Calculated properties

formula; system; method; remark; result
gaseous Sn(hmds); name: (bis(trimethylsilyl)amido)tin; r²SCAN-D4//ωB97X-D3(BJ); not checked against measurements; "vertical ionization energy 6.10 eV; adiabatic ionization energy 5.74 eV; vertical electron affinity 0.91 eV; adiabatic electron affinity 1.22 eV; anion vertical detachment energy 1.38 eV"
gaseous TiCp2Cl2; name: dichlorobis(cyclopentadienyl)titanium; B2GP-PLYP-D3(BJ)//ωB97X-D3(BJ); not checked against measurements; "vertical ionization energy 8.37 eV; adiabatic ionization energy 8.18 eV; vertical electron affinity 1.01 eV; adiabatic electron affinity 1.44 eV; anion vertical detachment energy 1.58 eV"
gaseous TaO(OH)3; name: trihydroxooxotantalum; B2GP-PLYP-D3(BJ)//ωB97X-D3(BJ); not checked against measurements; "vertical ionization energy 11.80 eV; adiabatic ionization energy 10.25 eV"
gaseous ZrF4(NCMe); name: (acetonitrile)tetrafluorozirconium; r²SCAN-D4//ωB97X-D3(BJ); not checked against measurements; "vertical ionization energy 11.99 eV; adiabatic ionization energy (the cation is rearranged) 10.68 eV; adiabatic electron affinity 0.86 eV; anion vertical detachment energy 2.51 eV"
gaseous Rh(thd)(CO); name: carbonyl(2,2,6,6-tetramethyl-3,5-heptanedionato)rhodium; ωB97M-V//ωB97X-D3(BJ); not checked against measurements; "vertical ionization energy 7.54 eV; adiabatic ionization energy 7.32 eV; vertical electron affinity 0.95 eV; adiabatic electron affinity 1.52 eV"
gaseous ZnCl(OEt); name: chloro(ethoxo)zinc; PBE0-D3(BJ)//ωB97X-D3(BJ); not checked against measurements; "vertical ionization energy 9.68 eV; adiabatic ionization energy 9.34 eV; adiabatic electron affinity 0.80 eV; anion vertical detachment energy 2.15 eV"
gaseous CdI; name: cadmium monoiodide; ωB97M-V//ωB97X-D3(BJ); not checked against measurements; "vertical ionization energy 8.05 eV; adiabatic ionization energy 8.04 eV; adiabatic electron affinity 2.40 eV"
gaseous IrS2; name: iridium disulfide; PBE0-D3(BJ)//ωB97X-D3(BJ); not checked against measurements; "vertical ionization energy 9.01 eV; adiabatic electron affinity 2.99 eV; anion vertical detachment energy 3.11 eV"